Computed values

DFT-r2SCAN predicts that Zn₁₆PtY₂ [R3m] has a mean Y Bader volume of 16.3 Å^3, a mean Pt Bader volume of 21.5 Å^3 and a mean Zn Bader volume of 15.0 Å^3. DFT-r2SCAN predicts that MoTa [Cmmm] has a mean Ta Bader volume of 16.1 Å^3 and a mean Mo Bader volume of 17.3 Å^3.